* gaseous Nb(SH)4, name: tetrakis(sulfanyl)niobium: binary-encounter-Bethe (BEB) theory on Hartree-Fock orbitals with an ωB97M-V threshold (remark: not checked against measurements; Hartree-Fock's electronic state may differ from DFT's) peak electron-impact total ionization cross section (TICS) 19.8 Å², electron energy at the ionization cross section maximum 64 eV
* gaseous AlH2(NEt2), name: (diethylamido)dihydridoaluminium: binary-encounter-Bethe (BEB) theory on Hartree-Fock orbitals with an ωB97M-V threshold (remark: not checked against measurements) peak electron-impact total ionization cross section (TICS) 16.6 Å², electron energy at the ionization cross section maximum 72 eV
* gaseous HfH(NMe2)2, name: bis(dimethylamido)hydridohafnium: binary-encounter-Bethe (BEB) theory on Hartree-Fock orbitals with an ωB97M-V threshold (remark: not checked against measurements; Hartree-Fock's electronic state may differ from DFT's) peak electron-impact total ionization cross section (TICS) 20.8 Å², electron energy at the ionization cross section maximum 72 eV
* gaseous GaMe2(CH2Ph), name: (benzyl)dimethylgallium: binary-encounter-Bethe (BEB) theory on Hartree-Fock orbitals with an ωB97M-V threshold (remark: not checked against measurements) peak electron-impact total ionization cross section (TICS) 24.0 Å², electron energy at the ionization cross section maximum 74 eV
* gaseous Nb(NtBu)Cl2, name: (tert-butylimido)dichloroniobium: binary-encounter-Bethe (BEB) theory on Hartree-Fock orbitals with an ωB97M-V threshold (remark: not checked against measurements; Hartree-Fock's electronic state may differ from DFT's) peak electron-impact total ionization cross section (TICS) 22.2 Å², electron energy at the ionization cross section maximum 74 eV
* gaseous GeMe3, name: trimethylgermanium: binary-encounter-Bethe (BEB) theory on Hartree-Fock orbitals with an ωB97M-V threshold (remark: not checked against measurements) peak electron-impact total ionization cross section (TICS) 12.7 Å², electron energy at the ionization cross section maximum 67 eV